Calculated properties

The band of the O-H stretch of weakly hydrogen-bonded OH bonded to Si (the higher in wavenumber of 2 such; 2 modes per cell) at the reacting site before the step O-H* + GaMe3 → O-GaMe2* + CH4 on α-cristobalite SiO2(101) with 4.9 single silanols per nm² (1.6 nm² cell) was studied in r²SCAN+rVV10 (remark: such values missed their lab check in r2SCAN+rVV10; rough for a hydrogen-bonded group), where its anharmonic wavenumber (Morse estimate) equals 3582 cm-1.